DFT results

Crystal, Case, Theory, Remark, ⁸⁹Y isotropic hyperfine coupling constant [MHz], ⁸⁹Y dipolar hyperfine coupling constant T (A∥ = A_iso + 2T) [MHz]
C-type Y2O3, "copper incorporated on the yttrium sublattice, charge 0, spin 1, on the Y site with 6 O at a mean 2.28 Å, about S6 symmetry, nucleus: Y with 6 O at 2.24 to 2.33 Å, 3.97 Å from the atom with the most spin, mean of 6 alike", DFT-HSE06, hardly checked against measurements for such a metal; the isotropic part lacks core polarization, -1.14, -0.38